DFT results

## Mg2SSe (R3m)
DFT-PBEsol results
formation energy: -1.30 eV per atom

## NbTiSn2O6 (No. 123)
rSCAN results
remark: doubtful: it includes the strain energy of another functional's geometry
formation energy: -2.26 eV per atom

## Li2TaNbO6 (R-3)
SevenNet-l3i5 (machine-learned potential) results
formation energy: -2.57 eV per atom

## HgSrOTe (No. 63)
DFT-PBE results
formation energy: -1.06 eV per atom